Computed values

Task: estimate the ωB97M-V/SMD//B3LYP-D4 result for the first activated complex formed as H3PO4 breaks the Si–N bond of Si(NHSiH3)2(OH)–NHSiH3 (a cluster mimicking silicon nitride) in aqueous medium (3 further explicit waters, etchant at 1 mol/L, associative path; at this point: Si-O forms) (remark: the vibrations don't confirm a saddle).
Answer: WBI(Si–N_leaving) 0.82, central Si atomic charge (IAO) 1.79 e, IAO partial charge of the leaving nitrogen atom -1.18 e and Wiberg bond index of the forming Si–O bond 0.10